DFT results

Y-doped monoclinic ZrO2 (P21/c) with Y on 6.25% of cation sites and charge-compensating vacancies on 1.56% of O sites, cell and ions relaxed to zero stress, single Zr30Y2O63 SQS cell by DFT-HSE06 (remark: not checked against measurements) → pseudocubic short-axis length 5.181 angstrom, intermediate pseudocubic lattice parameter 5.205 angstrom, long-axis lattice parameter of the pseudocubic cell 5.342 angstrom